compound, space group, case, method, softest optical mode frequency at q = 0 (negative if unstable) [cm-1]
Li3AgCl4, I-42m, -, HISS, 60.36
Zn2Sn2As3Sb, C2, "(001) biaxial strain, ε_∥ = -2.4%, ε_⊥ = 0", SG4, 38.09